Simulation summary

optB88-vdW gives the neutral Cs self-interstitial in trigonal MnNaCs2H6 (P-3m1) (60 atoms/cell) a net spin moment of the cell of 11 μB and a largest spin moment on one atom of 1.898 μB.
GGA-PBEsol predicts that the (110) surface of CuPtSb (F-43m) (6.4 Å film) has a density of states within about 0.2 eV of the Fermi level of 0.380 states/eV per atom.
PET-OMat-S (machine-learned potential) predicts that tetragonal WTi2B2 (P4/mbm) has a lowest optical phonon at the zone centre (negative if imaginary) of 145.4 cm⁻¹.
PET-OMAD-S (machine-learned potential) predicts that a neutral Ag vacancy in rhombohedral AlGa2AgSc4 (R-3m) (32-atom simulation cell, with respect to the elemental phases) has a formation energy of 0.96 eV.
MACE-MPA-0 (machine-learned potential) predicts that a neutral Nb vacancy in cubic InV4Nb (F-43m) (24-atom simulation cell, with respect to the elemental phases) has a formation energy of 3.19 eV.
LDA gives a slab model of the (0001) surface of Co3Ti (slab thickness of about 8 Å) a work function of 5.11 eV.
GGA-PBEsol gives Ge substituting for Al (site 4 of 6) in Co7Al12 (P-1) (1 in 24) a density of states within about 0.4 eV of the Fermi level of 0.564 states/eV per atom.
OFR2 predicts that a neutral Ni vacancy in MgRuNiGa (F-43m) (32-atom cell, from the pure elements) (remark: doubtful: it includes the strain energy of another functional's geometry) has a formation energy of 1.15 eV.
HSE predicts that the (0001) hexagonal Au3Mn surface (P6_3/mmc) (film thickness 9.4 Å) (remark: not the ground state) has a magnetic moment of 1.23 μB/atom.
Experiment gives GaP0.75As0.25 (alloy, F-43m) a band gap of 2.12 eV (300 K, indirect, single-crystal epitaxial film, optical measurement). optB88-vdW predicts that monoclinic ordered GaP0.75As0.25 (Cc) has a calculated widest gap near the Fermi level of 1.176 eV and a calculated gap between filled and empty levels of 1.176 eV.
HSE gives Cd substituting for Hg (site 2 of 3) in MgHg3Te4 (R3m) (16.7% Cd) a calculated widest gap near the Fermi level of 0.537 eV and a calculated gap between filled and empty levels of 0.537 eV.
LDA gives GaAl4As5 (I-4m2) a hole mass (harmonic mean over directions) of 0.194 m_e.
GGA-PBEsol gives Pt at the Al position (next to 2 Co and 6 Ru) in orthorhombic Al3CoRu2 (Fmmm) (substitution level 1/12) (remark: doubtful) a substitution energy of 1.58 eV.
r2SCAN+SOC gives As at the N position in tetragonal MoTaN (P4/nmm) (25% As doping) a density of states within about 0.4 eV of the Fermi level of 0.390 states/eV per atom.
GGA-PBEsol gives tetragonal Ru5CrSi4 (P4/mmm) (remark: not the ground state; doubtful) a spin polarisation near the Fermi level of 18.31 %.
LDA gives Co at the B position in monoclinic Tl3BS3 (P2_1/m) (substitution level 1/4) a net spin moment of the cell of 4 μB and a largest spin moment on one atom of 2.191 μB.